{"compound": "lead hafnium titanium oxide (Pb₃HfTi₂O₉)", "space_group": "No. 65", "method": "GGA-PBE", "remark": "doubtful", "harmonic average of the effective mass of holes over crystal directions [m0]": 0.461}